DFT results

According to r2SCAN, P-doped Cu Σ5 (210)[001] symmetric tilt grain boundary (fcc) (Cu-site substitution, d = 1.1 Å from the GB plane, GB area per solute 0.86 nm²) (remark: this method missed its lab check) has a solute binding energy relative to a substitutional site in bulk Cu, negative if bound of -0.90 eV.
According to r2SCAN, an O atom (bonded to 3 In and 1 Zn; 3.29 Å from the defect) at an O vacancy (charge +2; the missing O was bonded to 3 In and 1 Zn; nearest metals In at 2.4 Å, In at 2.6 Å, Zn at 2.6 Å, In at 2.7 Å and In at 3.3 Å) in amorphous In-Ga-Zn oxide (In:Ga:Zn = 4:1:1) (remark: not checked against measurements; a learned potential made the glass; without the cell's charged background, about 0.2 eV higher per unit of positive charge; with the core hole its sign may differ) has an initial-state O 1s core-level binding energy shift relative to the O average in the defect-free film of 0.34 eV and an O 1s binding energy shift in the initial-state approximation, relative to the same atom without the defect of 0.16 eV.
According to transition-state theory on HSE06-D3(BJ)//r2SCAN+rVV10, the reaction MoO2Cl* + H2 → MoHOCl(OH)* on hydroxylated monoclinic ZrO2(-111), with 4.5 bridging OH per nm², carrying the product of O-H* + MoO2Cl2 → O-MoO2Cl* + HCl (lateral cell area 1.33 nm², under 10 Pa of gas) (remark: not checked against measurements; the precursor's own reaction is doubtful; with estimated vibrations) has a log10(k/s⁻¹) from the adsorbed state at 250 °C of -4.5.
According to optB88-vdW//rev-vdW-DF2, SiClN(CH3)2 adsorbed on Si-terminated C54-TiSi2(111) (remark: the same calculation in rev-vdW-DF2 missed its lab check) has a formation energy w.r.t. CH4(g), NH3(g), SiH4(g), HCl(g) and H2(g) of -0.20 eV.
At the r2SCAN level, an O atom (bonded to 3 Ga; 3.29 Å from the defect) at an O vacancy (charge 0; the missing O was bonded to 1 In, 2 Ga and 1 Zn; nearest metals Ga at 1.5 Å, Ga at 1.7 Å, Zn at 2.2 Å, In at 2.4 Å and Ga at 3.5 Å) in amorphous InGaZnO4 (remark: not checked against measurements; a learned potential made the glass; with the core hole its sign may differ) shows an initial-state O 1s core-level binding energy shift relative to the O average in the defect-free film of 0.36 eV and an O 1s binding energy shift in the initial-state approximation, relative to the same atom without the defect of -0.10 eV.
At the r2SCAN+rVV10 level, the tetragonal polymorph of ZrO2 (P42/nmc) with 12.5% of its cation sites taken by Al and 6.25% by Mo (stress-free, Zr26Al4Mo2O64 SQS supercell, one configuration) (remark: not checked against measurements; the tetragonal cell is distorted, and is tetragonal only on average) shows a Hill-averaged bulk modulus of 184 GPa and an arithmetic mean of the Voigt and Reuss shear moduli of 67 GPa.
According to ωB97M-V/SMD//B3LYP-D4 with 12 explicit outer waters, the aqueous half-reaction [MoCl2(OH)3(H2O)]⁻ + H⁺ + e⁻ ⇌ [MoCl2(OH)2(H2O)2]⁻ (remark: the method's mean absolute error on like measurements is 0.19 V) has a standard electrode potential vs SHE of 0.07 V.
According to HSE06 at r2SCAN's lattice, Si at the Hf position paired with Zr at the Hf position (Si_Hf–Zr_Hf) in monoclinic HfO2 (space group P21/c, No. 14) (charge 0, C1 symmetry, local vibrational mode: the 2nd highest of 2, mainly a stretch of O-Si) (remark: its lab check passed, but had no case like this; the structure may be metastable in r2SCAN; may lie within the host's longitudinal optical band) has a harmonic frequency of 870 cm-1.
According to ωB97X-D3(BJ), gaseous SiCl3(OH)⁻ (doublet, anion of: trichloro(hydroxy)silane) has a smallest silicon–chlorine internuclear separation (central atom to ligand) of 2.126 angstrom, a max. central atom-ligand distance d(Si-Cl) of 2.336 angstrom, a Si-O internuclear distance of 1.668 angstrom, a minimum bond angle θ(Cl–Si–Cl) of 97 °, a largest ∠Cl–Si–Cl of 160 ° and a minimum Cl-Si-O angle of 92 °.
At the DD-r2SCAN level, Au at the Si position (Au_Si) in α-quartz SiO2 (space group P3221, No. 154) (μ_tot(q = -2) = 1 μB, μ_tot(q = -3) = 0 μB, q = -2 in a metastable atomic configuration) (remark: an unsure charge correction; one vibration describes it poorly; such values missed their lab check) shows a Huang-Rhys parameter for charge state -2, from the relaxed geometry of charge state -3 of 67, an effective phonon energy ħΩ in charge state -2, along the -2/-3 configuration coordinate of 19 meV, a Huang-Rhys parameter for charge state -3, from the relaxed geometry of charge state -2 of 79, an effective phonon energy ħΩ in charge state -3, along the -2/-3 configuration coordinate of 17 meV and an emission linewidth at 0 K for hole capture by the -3 charge state of 0.53 eV.
According to r2SCAN, one added water molecule (whole or as two hydroxyls) in amorphous Ga-Zn oxide (Ga:Zn = 1:5) (charge 0, as two hydroxyls, with O bonded to Ga at 1.90 Å, Zn at 2.01 Å, Zn at 2.10 Å, and O bonded to Zn at 1.95 Å, Zn at 2.06 Å) (remark: a learned potential made the glass) has a highest harmonic LVM wavenumber of the defect in a rigid host of 3624 cm-1 and a Bader charge averaged over those O atoms of -1.29 e.
At the scalar-relativistic CCSD(T) level, a single gas-phase pair of neutral Na and Rh atoms (lowest state found, impact parameter b = 0, vs. E_cm) (remark: not checked against measurements) shows a minimum approach distance at an energy of 1 eV of 1.889 angstrom, a minimum approach distance at an energy of 3 eV of 1.720 angstrom, a minimum approach distance at an energy of 10 eV of 1.451 angstrom, a minimum approach distance at an energy of 30 eV of 1.213 angstrom, a minimum approach distance at an energy of 100 eV of 0.954 angstrom and a minimum approach distance at an energy of 300 eV of 0.713 angstrom.
At the rev-vdW-DF2 level, CoH(PF3)4 adsorbed on Al/Co-terminated CoAl(110) shows a zero-point energy change on adsorption (ΔZPE) of 0 eV, a net charge of the adsorbed species by Bader analysis of -0.16 e, a ΔWF on adsorption, 1.6 nm² per adsorbate of -0.06 eV and a highest adsorbate normal-mode frequency (harmonic approximation) of 1863 cm-1.
At the HSE06 ΔSCF level, a C atom (bonded to 1 H at 1.10 Å and 3 Si at 1.87 Å; 0.7 Å into the 4H-SiC from the interface) in a stack of 4H-SiC(11-20) surface covered with nitrided SiO2 (remark: atoms' shifts narrowly missed their lab check; one small model of the interface) shows a C 1s chemical shift from the average binding energy in the bulk-like region of the 4H-SiC of 0.44 eV.
According to RPBE//rev-vdW-DF2, SiH3 adsorbed on Si-terminated NiSi2(111) precovered with 3.3 (EtCp) per nm² (slab cell with a surface area of 1.54 nm²) (remark: the same calculation in rev-vdW-DF2 missed its lab check on clean surfaces; the layer has a lower arrangement that the search missed; the search may have missed a lower arrangement of the layer) has an E_f (vs. SiH4(g), H2(g)) of 0.47 eV.
At the B3LYP-D4/C-PCM with no outer waters level, [Cu(C2H2N3)(H2O)4]+ in water (square pyramidal, doublet, ligand bound by 1 ring N; ligand, in any protonation state: 1,2,3-triazole) shows a highest normal-mode frequency (harmonic) of 3836 cm-1.
According to ωB97M-V without VV10//ωB97X-D3(BJ), gaseous H2S2 (name: disulfane) (remark: not checked against measurements) has a static isotropic electronic polarizability α_iso of 6.62 Å^3.
According to HSE06 on r2SCAN geometries, an In atom (bonded to 5 O at 2.06 to 2.29 Å) in amorphous In-Zn-O with In:Zn = 5:1 (no defects, quench #1) (remark: such values missed their lab check, which had only other elements; a learned potential made the glass) has a QCC C_Q for In-115 of -296 MHz.
At the RPBE level, Mn at the Ru(0001)/TiN(111) coincidence interface with N-terminated TiN (area per solute 1.01 nm², supercell with 16:13 surface cells, rotation angle 13.9°, in-plane strains in TiN of 0.3% and 0.3%) (remark: not checked against measurements; an idealized interface, with no sites tried inside the TiN) shows an energy change on moving the solute from a substitutional site in bulk Ru to the most stable segregation site of -0.79 eV.
At the optB88-vdW//rev-vdW-DF2 level, the dissociation step *CH3CH(CH3)NCHCHNC(CH2)CH3 → *CH3CH(CH3)NCHCHN + *CH3CCH2 on the (111) facet of NiSi terminated by both Ni and Si (remark: not checked against measurements) shows a reaction energy for separately adsorbed reactants and products of -0.38 eV.
At the LAK ΔSCF on r2SCAN geometries level, an In atom (neighbours O at 2.16, 2.24, 2.24, 2.24, 2.26 and 2.40 Å; H at 1.86 Å; nearest metal In at 3.06 Å; 1.86 Å from the defect) at interstitial H (charge -1; as H on metal; nearest metals In at 1.9 Å, In at 1.9 Å, Zn at 2.7 Å, In at 3.2 Å and In at 3.3 Å) in In-Ga-Zn oxide (amorphous, 3:2:1 metal atomic ratio) (remark: not checked against measurements; a learned potential made the glass; usually not the lowest form at this charge; without the cell's charged background, about 0.2 eV higher per unit of positive charge) shows a ΔBE(In 3d) relative to the In mean in the defect-free film of -0.28 eV.
At the a mean-field microkinetic model on rev-vdW-DF2 (worse than guessing on published processes) level, thermal ALD of Rh on Rh(111) from Rh(MeCp)(chd), then NH3 (doses: 10 Pa for 2 s then 100 Pa for 10 s, with 5 s purges, chd: 1,3-cyclohexadiene) (remark: this model missed its lab check; the model has no sink for the precursor's carbon, so any that stays limits growth; self-limited growth) shows a net Rh GPC at 400 °C of 1.8 atoms/nm².
At the transition-state theory with Eckart tunneling on PBE0-D3(BJ)//ωB97X-D3(BJ) level, the gas-phase conversion of GeH4 to GeH3SiH3 via silylation by SiH4 with release of H2 (remark: not checked against measurements) shows a common logarithm of the high-pressure limiting rate coefficient in cm³ molecule⁻¹ s⁻¹ at 100 °C of -47.7, a common logarithm of the high-pressure limiting rate coefficient in cm³ molecule⁻¹ s⁻¹ at 200 °C of -40.3, a common logarithm of the high-pressure limiting rate coefficient in cm³ molecule⁻¹ s⁻¹ at 300 °C of -35.3 and a common logarithm of the high-pressure limiting rate coefficient in cm³ molecule⁻¹ s⁻¹ at 400 °C of -31.6.
At the DLPNO-CCSD(T)/CBS//B3LYP-D4 plus ωB97M-V/SMD solvation with no outer waters and a literature proton hydration energy level, the reaction [Au(OH)3(H2O)](aq) ⇌ [Au(OH)4]⁻(aq) + H⁺(aq) (remark: the same calculation in ωB97M-V/SMD missed its lab check; the method's mean absolute error on like measurements is 4.4 log units) shows a pKa (25 °C) of 3.4.
At the HSE06 level, LuRh3C (space group Pm-3m, No. 221) (r²SCAN geometry) shows a ρλ at constant λ of 106 ×10⁻¹⁶ Ω m².
At the CCSD(T)//ωB97X-D3(BJ) level, the gas-phase dissociation Ba(OH) → Ba + OH (remark: not checked against measurements) shows a D_0 of 4.44 eV.
According to rev-vdW-DF2, the dissociation step *CH2OH → *CH2 + *OH on the (110) facet of IrAl terminated by both Al and Ir (remark: not checked against measurements) has a reaction energy for separately adsorbed reactants and products of -0.31 eV.
At the HSE06 ΔSCF level, a Zr atom (bonded to 5 O at 1.90 to 2.21 Å; 2.8 Å into the amorphous ZrO2 from the SiO2/ZrO2 interface nearest the channel's lower face) in a stack of ZrO2/SiO2 gate stack on Si(001) (remark: atoms' shifts narrowly missed their lab check; one small model of the interface; a final state kept from drawing electrons into an empty level) shows a Zr 3d chemical shift from the average binding energy in the bulk-like region of the amorphous ZrO2 of -0.06 eV.
At the ωB97X-D3(BJ) level, gaseous MoO2F⁺ (singlet, cation of: fluorodioxomolybdenum) shows a zero-point vibrational energy (ZPVE) of 0.246 eV.
According to ωB97M-V//r2SCAN+rVV10 with a CCSD(T) cluster correction, the reaction H* + H* → H2(g) (recombinative desorption) with one atom from each of two neighbouring top atoms that aren't dimerised (SiH-H and SiH-H) on H-covered Si(001)-2×1 (2.36 nm² cell) (remark: not checked against measurements) has a ΔE_rxn (separated products) of 0.27 eV, an energy change of reaction up to the adsorbed products of 0.22 eV and an energy of desorption of the gaseous product of 0.05 eV.
At the scalar-relativistic r2SCAN level, a single gas-phase pair of neutral Fe and Ga atoms (lowest-energy electronic state found) shows an E_HOMO at R = 0.25 Å of -6.20 eV, an E_HOMO at R = 0.3 Å of -3.83 eV, an E_HOMO at R = 0.35 Å of -4.27 eV, an E_HOMO at R = 0.4 Å of -5.60 eV, an E_HOMO at R = 0.45 Å of -5.82 eV and an E_HOMO at R = 0.5 Å of -5.88 eV.
At the r2SCAN+rVV10 level, a 5-layer stack of WSe2 in AbA CaC AbA CaC AcA stacking (stacking written from the bottom layer up, anion sites capitalized) shows a van der Waals gap between the facing atomic planes of layers 1 and 2 from the bottom of 3.279 angstrom, a van der Waals gap between the facing atomic planes of layers 2 and 3 from the bottom of 3.272 angstrom, a van der Waals gap between the facing atomic planes of layers 3 and 4 from the bottom of 3.272 angstrom and a van der Waals gap between the facing atomic planes of layers 4 and 5 from the bottom of 3.266 angstrom.